DFT results

| Compound | Space group | System | Method | Remark | Result |
|---|---|---|---|---|---|
| Pb₂SSe₃ | Fmm2 | - | DFT-LDA | - | formation enthalpy -0.38 eV/atom |
| Bi₃SbSe₂Te₄ | R3m | +1.5% uniaxial strain along [1-100], other dimensions held | vdW-DF3-opt1 | - | calculated band gap 0.45 eV |
| LaSi2NbO8 | I-4 | - | PET-OMat-S+D3(BJ) (machine-learned potential) | - | volume per atom 10.8 Å³/atom |
| HgMgSe₂ | P3m1 | on the lattice of MgHgS2 | WC | - | calculated min. direct gap 0.513 eV |
| Pt₂RhSn | P4/mmm | - | r2SCAN+SOC | - | volume per atom 15.8 Å³/atom |
| Au₂Na₂Te₄Th | C2/m | - | hybrid DFT (HSE06) | - | calculated band gap 1.25 eV |
| Ba₂LaO₆Ta | R-3 | +0.8% uniaxial strain along [1-100] | ωB97X | doubtful: the cells may differ in a second way, such as a distortion that only some of them made, so their differences needn't come from the stated change | calculated band gap 10.21 eV |
| Y3Ru2Au | P4/mmm | +3% uniaxial strain along [100], other dimensions held | r2SCAN-L | - | average DOS within approximately ±0.2 eV of the Fermi level 0.555 states/eV per atom; energy relative to the unstrained structure 9.776 meV atom⁻¹; σ (uniaxial, tension positive) 5.049 GPa |
| Al₃Ga₂Ta | P-4m2 | on the lattice of HfGa2Al3 | SevenNet-0 (machine-learned potential) | - | frequency of the lowest Γ-point optical mode (negative values denote imaginary frequencies) 63.02 1/cm |
| Al₂Bi₂GaInP₂ | Amm2 | - | PET-OMat-S (machine-learned potential) | - | VRH shear modulus G 24.17 GPa; Young's modulus (Voigt–Reuss–Hill average) 62.16 GPa; Γ-point frequency of the computational cell's topmost phonon branch 360.8 1/cm; energy relative to the composition-weighted average of InGa₃P₂Bi₂ and InAl₃P₂Bi₂ in their Amm2 forms 0.523 meV atom⁻¹; νH 0.286; polycrystalline longitudinal elastic wave velocity vl 3.893 km s⁻¹ |
| LaLuNb₂O₈ | I-4 | - | DFT-LDA | - | calculated band gap 3.92 eV |
| CdHgS₃SeZn₂ | Amm2 | +0.75% biaxial strain in the (100) plane | r2SCAN-L | - | energy relative to the unstrained structure 0.589 meV atom⁻¹; average of the two in-plane principal stresses (tension taken as positive) 0.790 GPa |